Calculated properties

pyrite-type CdS2; DD-r2SCANH with spin-orbit coupling; excess of the smallest direct bandgap over the fundamental bandgap at the DD-r2SCANH level 0.30 eV
stannite-type GaZn2CuSe4; DD-r2SCANH with spin-orbit coupling; excess of the smallest direct bandgap over the fundamental bandgap at the DD-r2SCANH level 0.00 eV
zinc-blende BAs; DD-r2SCANH with spin-orbit coupling; excess of the smallest direct bandgap over the fundamental bandgap at the DD-r2SCANH level 2.01 eV
Ba2Sc2O5 in Pbam; DD-r2SCANH with spin-orbit coupling; excess of the smallest direct bandgap over the fundamental bandgap at the DD-r2SCANH level 0.15 eV